Computed values

- Y4Ge2N (space group I4/mmm, #139), As at the Ge position (As_{Ge}), 1 out of 10: LDA (remark: doubtful: it includes the strain energy of another functional's geometry) substitution energy -0.78 eV
- Magnéli phase Ti5O9, Mn at the Ti position (Mn_{Ti}) (site 1 of 6), 1 out of 10: r2SCAN substitution energy 2.25 eV
- Mg3Y3RhCuZn (space group P3, #143), La at the Y position (La_{Y}), 1 out of 9: MACE-MPA-0 (machine-learned potential) substitution energy 0.15 eV
- ScRhNiZn (space group F-43m, #216), Fe at the Ni position (Fe_{Ni}), 1 out of 8: rev-vdW-DF2 (remark: doubtful: it includes the strain energy of another functional's geometry) substitution energy 0.84 eV
- BaMg5Al2 (space group Immm, #71), Zn at the Al position (Zn_{Al}), 1 out of 16: HSE06 substitution energy 0.00 eV
- CoNi3Al4 (space group C2/m, #12), Pt at the Co position (Pt_{Co}), 1 out of 4: PBEsol substitution energy -0.64 eV
- anorpiment (As2S3) (space group P-1), Cd substituting for As (site 1 of 4), 1 in 16: SevenNet-l3i5+D3(BJ) (machine-learned potential) substitution energy 0.12 eV
- Ru2NiB2 (space group P4/mbm, #127), Pt at the Ni position (Pt_{Ni}), 1 out of 8: r2SCAN+rVV10 substitution energy 0.96 eV
- PdZrWSe6, Cl at the Se position (Cl_{Se}) (site 4 of 6) in a sheet, 1 out of 18: r2SCAN substitution energy -0.04 eV
- ordered In0.375Ga0.625P0.25As0.75 (space group Cm, #8), Se at the As position (Se_{As}) (site 2 of 6), 1 out of 18: LDA (remark: doubtful: it includes the strain energy of another functional's geometry) substitution energy 0.08 eV
- MgCu8In3 (space group P3m1), Si substituting for In (next to 12 Cu, 3 In and 1 Mg), 1 in 9: PET-MAD-S 1.6 (machine-learned potential) substitution energy 0.99 eV
- Mo2Ga2C (space group P63/mmc), Ge substituting for Ga, 1 in 16: SOGGA (remark: doubtful: it includes the strain energy of another functional's geometry) substitution energy -0.06 eV
- MnIr4Ga3 (space group I4/mmm), Co substituting for Mn, 1 in 4: PBEsol substitution energy 0.86 eV
- TiWP2 (space group P-3m1, #164), Zr at the W position (Zr_{W}), 1 out of 9: GAM (remark: doubtful: it relaxed to a cell whose proportions differ from the given one's by over 8%) substitution energy -0.01 eV
- NbW2S3Te3 (space group Cm, #8), Se at the S position (Se_{S}) (site 2 of 3), 1 out of 9: rVV10 substitution energy 0.62 eV
- HgZn2O3 (space group Fdd2, #43), Cd at the Zn position (Cd_{Zn}) (site 1 of 3), 1 out of 8: HSE06 (remark: doubtful: it includes the strain energy of another functional's geometry) substitution energy 0.96 eV
- CoAl2S4 (space group I41/amd, #141), Ge at the Al position (Ge_{Al}), 1 out of 8: PET-OMat-S (machine-learned potential) (remark: not the ground state) substitution energy 2.04 eV
- HfTaC2 (space group P3m1, #156), Nb at the Hf position (Nb_{Hf}) (site 1 of 3), 1 out of 9: AM05 (remark: doubtful: it includes the strain energy of another functional's geometry) substitution energy 0.74 eV
- Ni2Ge (space group P63/mmc, #194), Pt at the Ni position (Pt_{Ni}) (14-fold site), 1 out of 24: MACE-MPA-0 (machine-learned potential) substitution energy -0.04 eV
- KSrNb2O6 (space group Cmmm, #65), S at the O position (S_{O}) (site 2 of 2), 1 out of 18: r2SCAN substitution energy 4.26 eV
- HfRhCuAl (space group F-43m, #216), Sc at the Hf position (Sc_{Hf}), 1 out of 8: PBEsol substitution energy -0.24 eV
- Pb3Hf2SnO9 (space group P3m1, #156), N at the O position (N_{O}) (site 2 of 3), 1 out of 18: PBEsol substitution energy 5.18 eV
- CaSiN2 (space group Pna21, #33), S at the N position (S_{N}) (site 2 of 2), 1 out of 16: LDA (remark: doubtful: it includes the strain energy of another functional's geometry) substitution energy 2.88 eV
- MgAgZn2 (space group I4/mmm, #139), Au at the Zn position (Au_{Zn}), 1 out of 16: HSE06 substitution energy -0.96 eV